[DFT (r2SCAN)] InGaZnO4 (R3m) with Ta on 6.25% of the Ga sites (7.7×10²⁰ cm⁻³), crystal with Ga and Zn in separate layers, periodic array of neutral dopants, at the undoped r2SCAN lattice, site symmetry 3m (remark: not checked against measurements): mean NN distance dNN of Ta = 1.926 Å, min. NN distance of Ta = 1.891 Å, longest bond length around Ta = 1.993 Å, Ta displacement from the substitutional site = 0.00 Å, mean bond distance between the atom to be replaced and its first neighbours in the perfect host crystal = 1.932 Å